1. tetragonal Sn₂TeS in P4/mmm, No. 123: DFT (LDA) computed energy gap 0.00 eV
2. orthorhombic CaCO₃ in Ama2, No. 40, +2% biaxial strain in the (001) plane: HSE06@PBE computed energy gap 6.70 eV
3. trigonal Sc₂GaN₃ in P3̄m1, No. 164: rev-vdW-DF2 computed energy gap 0.78 eV
4. trigonal Se in P3₂21, No. 154, +1.6% biaxial strain in the (0001) plane: PBEsol+D3 computed energy gap 0.35 eV [measured: unstrained Se (hexagonal, P3121): band gap = 1.74 eV (300 K)]